Simulation summary

Crystal  Symmetry  Functional  VB1–VB2 splitting [eV]
InCs3Br6  P4_2/m  r2SCAN+rVV10  0.00
KH3Cl4  R-3c  DFT (r2SCAN)  0.00
Be2AgKF6  C2/c  DFT (r2SCAN)  0.00
ZnMg2As2  Ibam  DFT (r2SCAN)  0.25
RbCdCl2F  P4/mmm  r2SCAN+rVV10  0.11
GaLaO3  Imma  DFT (r2SCAN)  0.12
Fr2GeB4O9  C2  DFT (r2SCAN)  0.46
Nb2CsPS10  Pc  r2SCAN+rVV10  0.00
AcAlH6  R-3m  DFT (r2SCAN)  0.40
CsYMgSe3  Cmcm  r2SCAN+rVV10  0.00
TlCs3Se3  C2/m  r2SCAN+rVV10  0.00
Fr2BiCuBr6  Fm-3m  r2SCAN+rVV10  0.25